Relaxed structures from a DFT study of the aqueous cleavage of the Ge-H bond of GeH2(SiH3)-H (a cluster model of SiGe) by water (helped by NH3); 3 further explicit waters

They can include metastable forms and fragments. Learned potentials proposed many of the starting structures.

The reactants' complex (1 Ge, 17 H, 1 N, 4 O and 1 Si atoms, singlet), relaxed in B3LYP-D4 in a continuum of water:
24
pbc="F F F"
Si -0.929 -0.19 2.038
Ge -0.951 -2.462 1.299
H 0.442 -3.106 1.451
O -1.257 -0.007 -1.902
N 2.66 -0.912 0.373
O 1.398 0.528 -1.543
O -2.201 2.315 -0.789
O 0.538 3.064 -0.693
H 0.034 0.615 1.25
H -2.282 0.405 1.901
H -0.534 -0.136 3.47
H -1.364 -2.567 -0.184
H -1.956 -3.29 2.128
H -0.281 0.109 -1.778
H -1.473 -0.835 -1.445
H 2.695 -0.385 1.249
H 2.171 -1.787 0.579
H 3.625 -1.161 0.141
H 1.889 -0.022 -0.842
H 1.944 0.485 -2.343
H -1.95 1.447 -1.195
H -2.696 2.781 -1.479
H -0.431 2.907 -0.698
H 0.91 2.203 -0.989

The products' complex (1 Ge, 17 H, 1 N, 4 O and 1 Si atoms, singlet), relaxed in B3LYP-D4 in a continuum of water:
24
pbc="F F F"
Si 2.141 -1.356 1.516
Ge 0.417 -1.749 -0.093
H 0.251 0.462 -3.135
O 1.068 1.99 -0.533
N -2.568 -0.257 -1.923
O -1.31 0.691 2.295
O -0.529 -0.18 -0.161
O 0.91 2.437 2.252
H 2.971 -2.581 1.65
H 3 -0.231 1.071
H 1.539 -1.028 2.833
H 0.941 -2.022 -1.518
H -0.578 -2.857 0.314
H 0.485 1.19 -0.463
H 1.927 1.645 -0.818
H -3.463 -0.502 -1.493
H -2.404 -0.937 -2.67
H 0.28 0.386 -3.892
H -1.214 -0.064 2.895
H -1.075 0.333 1.399
H -1.301 -0.219 -0.827
H -2.699 0.651 -2.378
H 1.071 2.354 1.286
H 0.14 1.844 2.395
